At the GW (G0W0@PBE) level, zinc-blende AlP (uniaxial [110] strain of +1.2%) shows a computed E$_{g}$ (direct) of 3.849 eV. When unstrained AlP (F-43m) is measured, the smallest direct gap is 3.6 eV (298 K, at zone centre).
According to GW (G0W0@PBE), ZrPtGe (space group F-43m) (under an applied pressure of 4 GPa) has a computed E$_{g}$ (direct) of 2.589 eV.
According to GLLB-SC, GeSi$_{9}$ (space group I-4) ((001) plane strained biaxially by -2.4%) has a computed E$_{g}$ (direct) of 1.169 eV.
According to r2SCAN0, CdZnTe$_{2}$ (space group P3m1) ((0001) plane strained biaxially by +1%) has a computed E$_{g}$ (direct) of 2.470 eV.